Q: What does hybrid DFT (HSE06) give for the phosphorus jump along Si(IV)-O-Si(IV) linkage 20 (bond angle 129°) in model F of amorphous SiO₂ with a net charge of +1?
A: The ΔEf referenced to the atom in the Si crystal and the host at the same charge q is 1.35 eV.

Task: estimate the hybrid DFT (HSE06) result for B migration along the Si⁰-Si¹⁺-O path at the Si(110)/SiO₂ interface in the +1 charge state (model E, entry 47, Si-Si bond length 2.34 Å, Si-O-Si bond angle 145°).
Answer: ΔEf referenced to the atom in the Si crystal and the host at the same charge q 1.98 eV, reaction energy of the hop -2.20 eV and energy barrier for the hop 0.22 eV